Calculated properties

Calculations on a P-on-Si substitution in zinc-blende Si₀.₅Ge₀.₅ (1 in 16) with rev-vdW-DF2 (remark: doubtful: it includes the strain energy of another functional's geometry) yield a substitution energy of 0.57 eV.
Calculations on a neutral interstitial Li atom in rutile titanium dioxide in P4₂/mnm, No. 136 (24-atom cell, Ti-rich) with PET-OMAD-S (machine-learned potential) yield a formation energy E_f of -1.29 eV.
Calculations on rhombohedral ordered Cd₀.₅Zn₀.₅Sn₀.₂₅Ge₀.₇₅O₃ in R3, No. 146 with DFT (PBEsol) yield an electron effective mass m* of 0.20 m_e.
Calculations on the (11-20) facet of hexagonal BiIn₂ in P6₃/mmc, No. 194 (11.0 Å film) with DFT-LDA (remark: doubtful) yield a density of states within about 0.2 eV of the Fermi energy of 0.495 states/eV per atom.
Calculations on monoclinic Al₂GaSb₃ in Cc, No. 9 with WC (remark: doubtful: it includes the strain energy of another functional's geometry) yield a ΔHf of -0.12 eV atom⁻¹.
Calculations on a Se-on-Br substitution (site 1 of 2) in orthorhombic ordered LiBr₀.₅Cl₀.₅ in Imma, No. 74 (1 in 8) with WC (remark: doubtful: it includes the strain energy of another functional's geometry) yield a substitution energy of 2.83 eV.
With DFT-LDA, we obtain for orthorhombic Fe₃Ge₂Mn₃ in Amm2, No. 38 (remark: doubtful: it includes the strain energy of another functional's geometry) a ΔHf of -0.05 eV atom⁻¹.
With DFT (PBEsol), we obtain for a neutral Ti vacancy defect (site 1 of 2) in trigonal CN₄Ti₂W₃ in P3m1, No. 156 (40-atom cell) a mean outward displacement of first-shell atoms from the defect site of 0.086 Å and a largest host-atom relaxation distance of 0.222 Å.
Calculations on the (110) facet of cubic LiMgSn in F-43m, No. 216 (6.7 Å film) with PET-MAD-S 1.6 (machine-learned potential) yield a γ_surf of 0.56 J/m2.
Calculations on ZrTiSi2O8 in Pm with rSCAN (remark: doubtful) yield an orientationally averaged effective hole mass (harmonic average) of 2.124 m_e.
Calculations on the (100) facet of monoclinic C₃NbTa₂ in C2/m, No. 12 (20.0 Å film) with PW91 yield a work function φ of 3.44 eV.
Calculations on a film with its surfaces parallel to the (001) planes of Al₂Cu₃ (about 10 Å thick ({103} on the underlying tetragonal axes), with Co for the outermost Al) with PW91 yield a magnetic moment per atom of 0.23 μ_B/atom.
Calculations on orthorhombic AlTiW in Fmm2, No. 42 with PET-OMat-S (machine-learned potential) (remark: without LO-TO splitting) yield a highest optical phonon frequency at Γ of 337 cm⁻¹.
With r2SCAN meta-GGA, we obtain for trigonal CN₂Ti₃ in P-3m1, No. 164 a density of states within about 0.4 eV of the Fermi energy of 0.361 states/eV per atom.
Calculations on the (010) facet of monoclinic PdSi₆Sr₂Zn in Cm, No. 8 (8.8 Å film) with DFT (PBE) (remark: doubtful) yield a density of states within about 0.2 eV of the Fermi energy of 0.325 states/eV per atom.
With DFT (PBE), we obtain for a two-dimensional crystal of HfSe₄Ta (under -3% of biaxial strain in its plane) a lattice parameter a of 3.510 Å, a length of lattice vector b of 6.106 Å and a z_max − z_min of the atomic positions of 3.349 Å.
Calculations on the (11-20) facet of rhombohedral ordered Ga₀.₂Al₀.₈As₀.₈Sb₀.₂ in R3m, No. 160 (4.1 Å film) with optB88-vdW yield an ionization potential of 5.48 eV.
Calculations on a neutral native Ti interstitial in orthorhombic ordered Hf₀.₅Zr₀.₅TiN in Cmmm, No. 65 (24-atom cell) with r2SCAN meta-GGA yield a density of states within about 0.4 eV of the Fermi energy of 0.539 states/eV per atom.
With HSE06@PBE, we obtain for the (001) facet of stishovite (silica) in P4₂/mnm, No. 136 (5.4 Å film) an ionization potential of 9.27 eV. In the lab, SiO2 (amorphous) shows an ionisation energy of 9.4 eV.
With DFT-LDA, we obtain for a two-dimensional crystal of orthorhombic chromium sulfide bromide (CrSBr) in Pmmn, No. 59 (1 layer) a ΔHf of -0.88 eV atom⁻¹.
With PET-OMAD-S+D3(BJ) (machine-learned potential), we obtain for the (0001) facet of β-germanium nitride in P6₃/m, No. 176 (7.8 Å film) a γ_surf of 2.41 J/m2.
With PET-OMat-S (machine-learned potential), we obtain for rhombohedral BiNaSSe in R3m, No. 160 a cell volume per atom of 26.0 A^3/atom.
Calculations on a neutral Al-on-In antisite in In2GaAlO6 in P-6m2 (30-atom cell) with DFT (PBE) yield a mean outward displacement of first-shell atoms from the defect site of -0.194 Å and a largest host-atom relaxation distance of 0.197 Å.
Calculations on tetragonal ordered Hf₁.₅Ti₀.₅CN in P4mm, No. 99 with DFT (PBE) (remark: without LO-TO splitting) yield a highest optical phonon frequency at Γ of 613 cm⁻¹.